Calculated properties

Formula  Symmetry  Case  Theory  Magnetic moment [μB/atom]
silver chromium disulfide  P-3m1  at the lattice parameters of NaCrS2  r2SCAN  0.75
PbFe2SnO6  P4/mmm  -  LDA  0.67
bismuth orthovanadate  P-4m2  at the lattice parameters of BiNbO4  PBE  0.02
normal spinel cobalt gallate  -  ε = +2% along [110], all other strain components zero  PBE  0.00
Mn2SbCl  P4mm  -  TPSS  0.00
Fe2PtNi intermetallic  Pmm2  (010) in-plane biaxial strain of -1.5%  r2SCAN  1.72
BiRuAl2O6  R3  -  AM05  0.10
CoNi3O4  Cmmm  +2% uniaxial strain along [001]  HSEsol  1.12